r2SCAN+SOC gives Ag2CuInS4 (I-4, tetragonal) an electronic density of states near the Fermi level (within about 0.4 eV) of 0.630 states/eV per atom. rev-vdW-DF2 gives a neutral Zr-on-Nb antisite defect in ZrNbTe4 (C2/m, monoclinic) (36-atom cell) an electronic density of states near the Fermi level (within about 0.4 eV) of 0.534 states/eV per atom. WC gives Sc3Bi2Te (C2/c, monoclinic) an electronic density of states near the Fermi level (within about 0.4 eV) of 0.522 states/eV per atom. optB88-vdW predicts that Ti5SiO12 (P1, triclinic) (remark: doubtful: it includes the strain energy of another functional's geometry) has an enthalpy of mixing ΔH_mix from the C2/c end members SiO2 and TiO2 of 7.200 meV per atom. r2SCAN+rVV10+SOC gives a neutral missing Y atom in Y2Ge2Bi (P4/mbm, tetragonal) (30-atom cell, from the pure elements) (remark: doubtful) a formation energy E_f of 2.6 eV. WC gives a (11-20)-oriented BaVF6 surface (R-3, rhombohedral) (7.4 Å film) an IP of 5.5 eV. HSE06 gives Ti4CuGaN2 (P-6m2, hexagonal) a calculated electronic band gap of 0.0 eV. r2SCAN+rVV10+SOC gives In3Bi2SbS6 (Cm) a calculated electronic band gap of 0.5 eV. r2SCAN+SOC gives DyVO4 (I41/a, tetragonal) a largest local magnetic moment (spin contribution) of 4.801 Bohr magnetons and a highest atom-resolved orbital moment m_L in absolute value of 1.348 Bohr magnetons. As measured, DyVO4 (phase not stated) has an ordered moment of 8.6 μB (for Dy, 1.5 K, neutron diffraction). LDA gives BaSrTaNbO6 (F-43m, cubic) a calculated electronic band gap of 0.0 eV. PBEsol predicts that the (10-10) surface of U2Ni3Al (P63/mmc) (8.9 Å film) has a magnetization M of 0.3 μB/atom. r2SCAN+D3(BJ)-ATM predicts that the (110) surface of Cu3SbTe4 (Pmn21) (11.1 Å film) has an electronic density of states near the Fermi level (within about 0.2 eV) of 0.524 states/eV per atom. PBEsol gives Ca2BiAs (P4/mmm, tetragonal) an E_f of -0.9 eV/atom. PBEsol gives Cs2BaI4 (C2/m, monoclinic) a polycrystalline transverse sound velocity of 1.054 km/s and a Debye temperature Θ_D from the average sound velocity of 94.88 K. HSE06 predicts that a neutral Si-on-Ge antisite (site 5 of 6) in Ge6Si5C (Pm) (72-atom cell) has an electronic density of states near the Fermi level (within about 0.4 eV) of 0.027 states/eV per atom. r2SCAN gives a Te substitutional on Se in Bi3SeS3 (P21/m, monoclinic) (1 in 4) an electronic density of states near the Fermi level (within about 0.4 eV) of 0.238 states/eV per atom.